Q: What does harmonic transition-state theory on rev-vdW-DF2 give for SiBr₄* dissociation to SiBr₃* + Br* at the (111) surface of molybdenum (remark: this method missed its lab check on barriers; it probably has a faster way to split; no saddle, as the path falls straight to the products; a reactant or product has no intact minimum; further bonds break past the saddle)?
A: The log10 of the reverse rate constant in s⁻¹ at 300 °C, per site at unit coverages is -23.2.